{"compound": "gaseous cyclo[CH2CH2CH2CH2CH2CH2CHCH]", "system": "10 Pa in 100 Pa of N2", "method": "unimolecular rate theory on r²SCAN-D4//PBE0-D3(BJ)", "remark": "the same calculation in ωB97M-V missed its lab check on main-group rates; faster routes may be missing", "log10(total rate constant/s⁻¹) for single-step unimolecular thermal decomposition at 100 °C": -20.8, "log10(total rate constant/s⁻¹) for single-step unimolecular thermal decomposition at 200 °C": -13.7, "log10(total rate constant/s⁻¹) for single-step unimolecular thermal decomposition at 300 °C": -9.0, "log10(total rate constant/s⁻¹) for single-step unimolecular thermal decomposition at 400 °C": -5.7, "temperature at which the overall one-step unimolecular dissociation rate reaches 0.01 s⁻¹ [°C]": 565}
{"compound": "gaseous Ti(N(CH3)2)2Cl2", "system": "10 Pa in 100 Pa N2", "method": "unimolecular rate theory on ωB97M-V//PBE0-D3(BJ)", "remark": "this method missed its lab check on main-group rates", "log10(total rate constant/s⁻¹) for single-step unimolecular thermal decomposition at 100 °C": -10.4, "log10(total rate constant/s⁻¹) for single-step unimolecular thermal decomposition at 200 °C": -5.5, "log10(total rate constant/s⁻¹) for single-step unimolecular thermal decomposition at 300 °C": -2.4, "log10(total rate constant/s⁻¹) for single-step unimolecular thermal decomposition at 400 °C": -0.1, "temperature at which the overall one-step unimolecular dissociation rate reaches 0.01 s⁻¹ [°C]": 315}
{"compound": "gaseous SiCl3N(C(CH3)(NCH3))(CH3)", "system": "10 Pa in 100 Pa N2", "method": "unimolecular rate theory on ωB97M-V//PBE0-D3(BJ)", "remark": "this method missed its lab check on main-group rates; faster routes may be missing", "log10(total rate constant/s⁻¹) for single-step unimolecular thermal decomposition at 100 °C": -23.6, "log10(total rate constant/s⁻¹) for single-step unimolecular thermal decomposition at 200 °C": -16.0, "log10(total rate constant/s⁻¹) for single-step unimolecular thermal decomposition at 300 °C": -11.0, "log10(total rate constant/s⁻¹) for single-step unimolecular thermal decomposition at 400 °C": -7.4, "temperature at which the overall one-step unimolecular dissociation rate reaches 0.01 s⁻¹ [°C]": 590}
{"compound": "gaseous Rh(CH2CHCH2)3", "system": "10 Pa in 100 Pa of N2", "method": "unimolecular rate theory on CCSD(T)//PBE0-D3(BJ)", "remark": "the same calculation in ωB97M-V missed its lab check on main-group rates; faster routes may be missing", "log10(total rate constant/s⁻¹) for single-step unimolecular thermal decomposition at 100 °C": -12.1, "log10(total rate constant/s⁻¹) for single-step unimolecular thermal decomposition at 200 °C": -5.3, "log10(total rate constant/s⁻¹) for single-step unimolecular thermal decomposition at 300 °C": -1.0, "log10(total rate constant/s⁻¹) for single-step unimolecular thermal decomposition at 400 °C": 2.1, "temperature at which the overall one-step unimolecular dissociation rate reaches 0.01 s⁻¹ [°C]": 275}
{"compound": "gaseous cod", "system": "10 Pa in 100 Pa of N2, cod: 1,5-cyclooctadiene", "method": "unimolecular rate theory on CCSD(T)//PBE0-D3(BJ)", "remark": "the same calculation in ωB97M-V missed its lab check on main-group rates; faster routes may be missing", "log10(total rate constant/s⁻¹) for single-step unimolecular thermal decomposition at 100 °C": -26.6, "log10(total rate constant/s⁻¹) for single-step unimolecular thermal decomposition at 200 °C": -18.2, "log10(total rate constant/s⁻¹) for single-step unimolecular thermal decomposition at 300 °C": -12.7, "log10(total rate constant/s⁻¹) for single-step unimolecular thermal decomposition at 400 °C": -8.9, "temperature at which the overall one-step unimolecular dissociation rate reaches 0.01 s⁻¹ [°C]": 675}
{"compound": "gaseous SiBr(CH3)3", "system": "10 Pa in 100 Pa N2", "method": "unimolecular rate theory on CCSD(T)//PBE0-D3(BJ)", "remark": "the same calculation in ωB97M-V missed its lab check on main-group rates; faster routes may be missing", "log10(total rate constant/s⁻¹) for single-step unimolecular thermal decomposition at 100 °C": -28.6, "log10(total rate constant/s⁻¹) for single-step unimolecular thermal decomposition at 200 °C": -19.6, "log10(total rate constant/s⁻¹) for single-step unimolecular thermal decomposition at 300 °C": -13.8, "log10(total rate constant/s⁻¹) for single-step unimolecular thermal decomposition at 400 °C": -9.7, "temperature at which the overall one-step unimolecular dissociation rate reaches 0.01 s⁻¹ [°C]": 680}
{"compound": "gaseous cyclo[C(CH3)CH2CH2CH2CH]", "system": "10 Pa in 100 Pa of N2", "method": "unimolecular rate theory on r²SCAN-D4//PBE0-D3(BJ)", "remark": "the same calculation in ωB97M-V missed its lab check on main-group rates; faster routes may be missing", "log10(total rate constant/s⁻¹) for single-step unimolecular thermal decomposition at 100 °C": -18.3, "log10(total rate constant/s⁻¹) for single-step unimolecular thermal decomposition at 200 °C": -11.7, "log10(total rate constant/s⁻¹) for single-step unimolecular thermal decomposition at 300 °C": -7.4, "log10(total rate constant/s⁻¹) for single-step unimolecular thermal decomposition at 400 °C": -4.4, "temperature at which the overall one-step unimolecular dissociation rate reaches 0.01 s⁻¹ [°C]": 510}
{"compound": "gaseous AlH(CH3)2", "system": "10 Pa in 100 Pa of N2", "method": "unimolecular rate theory on CCSD(T)//PBE0-D3(BJ)", "remark": "the same calculation in ωB97M-V missed its lab check on main-group rates; faster routes may be missing", "log10(total rate constant/s⁻¹) for single-step unimolecular thermal decomposition at 100 °C": -31.1, "log10(total rate constant/s⁻¹) for single-step unimolecular thermal decomposition at 200 °C": -20.3, "log10(total rate constant/s⁻¹) for single-step unimolecular thermal decomposition at 300 °C": -13.2, "log10(total rate constant/s⁻¹) for single-step unimolecular thermal decomposition at 400 °C": -8.7, "temperature at which the overall one-step unimolecular dissociation rate reaches 0.01 s⁻¹ [°C]": 630}
{"compound": "gaseous Al(N(CH3)2)2Cp", "system": "10 Pa in 100 Pa N2", "method": "unimolecular rate theory on ωB97M-V//PBE0-D3(BJ)", "remark": "this method missed its lab check on main-group rates", "log10(total rate constant/s⁻¹) for single-step unimolecular thermal decomposition at 100 °C": -12.1, "log10(total rate constant/s⁻¹) for single-step unimolecular thermal decomposition at 200 °C": -6.8, "log10(total rate constant/s⁻¹) for single-step unimolecular thermal decomposition at 300 °C": -3.3, "log10(total rate constant/s⁻¹) for single-step unimolecular thermal decomposition at 400 °C": -0.8, "temperature at which the overall one-step unimolecular dissociation rate reaches 0.01 s⁻¹ [°C]": 345}
{"compound": "gaseous Al(C2H5)F2", "system": "10 Pa in 100 Pa of N2", "method": "unimolecular rate theory on PBE0-D3(BJ)", "remark": "the same calculation in ωB97M-V missed its lab check on main-group rates", "log10(total rate constant/s⁻¹) for single-step unimolecular thermal decomposition at 100 °C": -10.4, "log10(total rate constant/s⁻¹) for single-step unimolecular thermal decomposition at 200 °C": -5.6, "log10(total rate constant/s⁻¹) for single-step unimolecular thermal decomposition at 300 °C": -2.4, "log10(total rate constant/s⁻¹) for single-step unimolecular thermal decomposition at 400 °C": -0.1, "temperature at which the overall one-step unimolecular dissociation rate reaches 0.01 s⁻¹ [°C]": 315}
{"compound": "gaseous AlH2(CH2CHCH2)", "system": "10 Pa in 100 Pa N2", "method": "unimolecular rate theory on PBE0-D3(BJ)", "remark": "the same calculation in ωB97M-V missed its lab check on main-group rates", "log10(total rate constant/s⁻¹) for single-step unimolecular thermal decomposition at 100 °C": -4.0, "log10(total rate constant/s⁻¹) for single-step unimolecular thermal decomposition at 200 °C": -0.3, "log10(total rate constant/s⁻¹) for single-step unimolecular thermal decomposition at 300 °C": 2.0, "log10(total rate constant/s⁻¹) for single-step unimolecular thermal decomposition at 400 °C": 3.5, "temperature at which the overall one-step unimolecular dissociation rate reaches 0.01 s⁻¹ [°C]": 145}
{"compound": "gaseous CH3C(NH)NH2", "system": "10 Pa in 100 Pa N2", "method": "unimolecular rate theory on PBE0-D3(BJ)", "remark": "the same calculation in ωB97M-V missed its lab check on main-group rates; faster routes may be missing", "log10(total rate constant/s⁻¹) for single-step unimolecular thermal decomposition at 100 °C": -24.2, "log10(total rate constant/s⁻¹) for single-step unimolecular thermal decomposition at 200 °C": -16.4, "log10(total rate constant/s⁻¹) for single-step unimolecular thermal decomposition at 300 °C": -11.2, "log10(total rate constant/s⁻¹) for single-step unimolecular thermal decomposition at 400 °C": -7.6, "temperature at which the overall one-step unimolecular dissociation rate reaches 0.01 s⁻¹ [°C]": 640}